r²SCAN on HSE06 geometries run on monoclinic hafnium oxide in P21/c, No. 14, substitutional Ru on the Hf site (RuHf), charge +1, spin 3/2, about C1 symmetry, nucleus: O with 1 Ru at 1.93 Å and 2 Hf at 2.11 Å, 1.93 Å from the atom with the most spin (remark: in a test radical the isotropic part was over 25% off the all-electron value) finished: isotropic ¹⁷O HFCC = -5.72 MHz, ¹⁷O anisotropic HFCC A_aniso (A∥ = A_iso + 2A_aniso) = -4.63 MHz
PBEsol on HSE06 geometries run on alpha-Al2O3 in R-3c, vacancy of O next to a vacancy of O, charge -1, spin 1/2, about Ci symmetry, nucleus: O with 4 Al at 1.84 to 1.99 Å, 3.97 Å from the atom with the most spin, mean of 2 alike finished: isotropic ¹⁷O HFCC = -46.2 MHz, ¹⁷O anisotropic HFCC A_aniso (A∥ = A_iso + 2A_aniso) = -2.64 MHz, ¹⁷O nuclear quadrupole coupling e²Qq/h = 2.36 MHz, spin density integrated over the atom's Voronoi cell = 0.023 electrons
DD-PBE0 on HSE06 geometries run on α-quartz silica in P3221, No. 154, P–B defect pair (PSi–BSi), charge -1, spin 1/2, about C1 symmetry, nucleus: O with 1 Si at 1.60 Å and 1 P at 1.75 Å, 1.75 Å from the atom with the most spin (remark: this charge is never the stable one) finished: isotropic ¹⁷O HFCC = -194 MHz, ¹⁷O anisotropic HFCC A_aniso (A∥ = A_iso + 2A_aniso) = -28.4 MHz, ¹⁷O nuclear quadrupole coupling e²Qq/h = -6.37 MHz, spin density integrated over the atom's Voronoi cell = 0.181 electrons
DD-PBE0 on HSE06 geometries run on monoclinic zirconia, substitutional Sb on the Zr site (SbZr), charge 0, spin 1/2, about C1 symmetry, nucleus: O with 3 Zr at 2.15 to 2.23 Å and 1 Sb at 2.30 Å, 2.3 Å from the atom with the most spin (remark: this charge is never the stable one) finished: isotropic ¹⁷O HFCC = -90.7 MHz, ¹⁷O anisotropic HFCC A_aniso (A∥ = A_iso + 2A_aniso) = -19.3 MHz, ¹⁷O nuclear quadrupole coupling e²Qq/h = -2.14 MHz, spin density integrated over the atom's Voronoi cell = 0.128 electrons